Computed values

crystal	symmetry	system	theory	result
SnBiSbSe4	R3m	-	r2SCAN	DOS within ~0.2 eV of E_F 0.363 states/eV per atom
Co₄NiSi₁₀	R3̄m, rhombohedral	-3% (101̄0) biaxial strain	PET-OMat-S (machine-learned potential)	V/N 13 A^3/atom
CuCd	Pm3̄m, cubic	lattice fixed to that of CuZn	optB88-vdW	DOS within ~0.2 eV of E_F 0.217 states/eV per atom; mean carrier speed at the Fermi energy 15.27 10⁵ m/s
2H-AlN	-	applied [0001]–[112̄0] shear of +3.6%	r2SCAN	orientationally averaged effective hole mass (harmonic average) 0.728 m0; strain energy 5.216 meV per atom; tangential stress 4.462 GPa